ωB97M-V//ωB97X-D3(BJ) run on the gas-phase ligand exchange NbCl5 + Al(CH3)3 → Nb(CH3)Cl4 + Al(CH3)2Cl finished: κ_Eckart (highest TS, 100 °C) = 1, κ_Eckart (highest TS, 200 °C) = 1, κ_Eckart (highest TS, 300 °C) = 1, κ_Eckart (highest TS, 400 °C) = 1
ωB97M-V//ωB97X-D3(BJ) run on silyl-transfer reaction ZnCl2 + SiH2Cl2 → Zn(SiHCl2)Cl + HCl in the gas phase finished: κ_Eckart (highest TS, 100 °C) = 2.5, κ_Eckart (highest TS, 200 °C) = 1.7, κ_Eckart (highest TS, 300 °C) = 1.4, κ_Eckart (highest TS, 400 °C) = 1.3
ωB97M-V//ωB97X-D3(BJ) run on oxidative addition PtCl2(CO)2(g) + SiH4(g) → PtH(SiH3)Cl2(CO)2(g) finished: κ_Eckart (highest TS, 100 °C) = 1, κ_Eckart (highest TS, 200 °C) = 1, κ_Eckart (highest TS, 300 °C) = 1, κ_Eckart (highest TS, 400 °C) = 1
ωB97M-V//ωB97X-D3(BJ) run on the gas-phase ligand exchange MoF6 + Al(CH3)3 → Mo(CH3)F5 + Al(CH3)2F finished: κ_Eckart (highest TS, 100 °C) = 1, κ_Eckart (highest TS, 200 °C) = 1, κ_Eckart (highest TS, 300 °C) = 1, κ_Eckart (highest TS, 400 °C) = 1
ωB97M-V//ωB97X-D3(BJ) run on gas-phase silylation Si(CH3)3(N(CH3)2) + SiH4 → CH3Si(CH3)2SiH3 + HN(CH3)2 finished: κ_Eckart (highest TS, 100 °C) = 1, κ_Eckart (highest TS, 200 °C) = 1, κ_Eckart (highest TS, 300 °C) = 1, κ_Eckart (highest TS, 400 °C) = 1
ωB97M-V//ωB97X-D3(BJ) run on oxidative addition Co(CO)3(g) + SiH2Cl2(g) → Co(SiH2Cl)Cl(CO)3(g) finished: κ_Eckart (highest TS, 100 °C) = 1, κ_Eckart (highest TS, 200 °C) = 1, κ_Eckart (highest TS, 300 °C) = 1, κ_Eckart (highest TS, 400 °C) = 1
ωB97M-V//ωB97X-D3(BJ) run on oxidative addition Pt(CH3)2(g) + CH3OH(g) → PtH(CH3O)(CH3)2(g) finished: κ_Eckart (highest TS, 100 °C) = 1.8, κ_Eckart (highest TS, 200 °C) = 1.4, κ_Eckart (highest TS, 300 °C) = 1.3, κ_Eckart (highest TS, 400 °C) = 1.2
ωB97M-V//ωB97X-D3(BJ) run on ligand redistribution SnCl4(g) + SiH2I2(g) → SnCl3I(g) + SiH2ClI(g) finished: κ_Eckart (highest TS, 100 °C) = 1, κ_Eckart (highest TS, 200 °C) = 1, κ_Eckart (highest TS, 300 °C) = 1, κ_Eckart (highest TS, 400 °C) = 1
ωB97M-V//ωB97X-D3(BJ) run on the gas-phase ligand exchange SiHCl3 + SiH2I2 → SiCl3I + SiH3I finished: κ_Eckart (highest TS, 100 °C) = 1, κ_Eckart (highest TS, 200 °C) = 1, κ_Eckart (highest TS, 300 °C) = 1, κ_Eckart (highest TS, 400 °C) = 1
ωB97M-V//ωB97X-D3(BJ) run on homogeneous gas-phase protolytic reaction between SiCl4 and CH3OH producing SiCl3OCH3 and HCl finished: κ_Eckart (highest TS, 100 °C) = 1.1, κ_Eckart (highest TS, 200 °C) = 1, κ_Eckart (highest TS, 300 °C) = 1, κ_Eckart (highest TS, 400 °C) = 1
ωB97M-V//ωB97X-D3(BJ) run on ligand redistribution SiBr4(g) + AlH(CH3)2(g) → SiHBr3(g) + Al(CH3)2Br(g) finished: κ_Eckart (highest TS, 100 °C) = 1, κ_Eckart (highest TS, 200 °C) = 1, κ_Eckart (highest TS, 300 °C) = 1, κ_Eckart (highest TS, 400 °C) = 1
ωB97M-V//ωB97X-D3(BJ) run on gas-phase reaction HfCpCl3 + SiH(OSiH3)3 → HfHCpCl2 + SiCl(OSiH3)3, second reactant: a molecular model of a hydride; surface modeled: silica (remark: another of the model's groups binds in the highest saddle, which may lie too low) finished: κ_Eckart (highest TS, 100 °C) = 1, κ_Eckart (highest TS, 200 °C) = 1, κ_Eckart (highest TS, 300 °C) = 1, κ_Eckart (highest TS, 400 °C) = 1
ωB97M-V//ωB97X-D3(BJ) run on the gas-phase addition WO2Cl2 + BH3 → WH(O)(BH2O)Cl2 finished: κ_Eckart (highest TS, 100 °C) = 1, κ_Eckart (highest TS, 200 °C) = 1, κ_Eckart (highest TS, 300 °C) = 1, κ_Eckart (highest TS, 400 °C) = 1
ωB97M-V//ωB97X-D3(BJ) run on ligand redistribution MoF6(g) + Si2H6(g) → MoHF5(g) + SiH3SiH2F(g) finished: κ_Eckart (highest TS, 100 °C) = 1, κ_Eckart (highest TS, 200 °C) = 1, κ_Eckart (highest TS, 300 °C) = 1, κ_Eckart (highest TS, 400 °C) = 1
ωB97M-V//ωB97X-D3(BJ) run on oxidative addition reaction Ru(dmbd)(CO)2 + HCl → RuH(dmbd)Cl(CO)2 in the gas phase, dmbd: 2,3-dimethylbutadiene finished: κ_Eckart (highest TS, 100 °C) = 1, κ_Eckart (highest TS, 200 °C) = 1, κ_Eckart (highest TS, 300 °C) = 1, κ_Eckart (highest TS, 400 °C) = 1
ωB97M-V//ωB97X-D3(BJ) (ωB97X-V for some structures) run on silyl-transfer reaction MoCl5 + SiH4 → Mo(SiH3)Cl4 + HCl in the gas phase finished: κ_Eckart (highest TS, 100 °C) = 1.3, κ_Eckart (highest TS, 200 °C) = 1.2, κ_Eckart (highest TS, 300 °C) = 1.1, κ_Eckart (highest TS, 400 °C) = 1.1